Simulation summary

HgZn3Te2S2 (space group Cm) by HSE06 → density 5.782 g/cm^3, average nearest-neighbour interatomic distance 2.498 Å, cell length a 15.47 Å, unit cell dimension b 4.156 Å, length of lattice vector c 7.222 Å, lattice angle β of the conventional cell 117.6 deg
cubic NaYRuH6 (sodium yttrium ruthenium hydride) (space group F-43m) by LDA (remark: doubtful: it includes the strain energy of another functional's geometry) → ΔE_f -0.66 eV per atom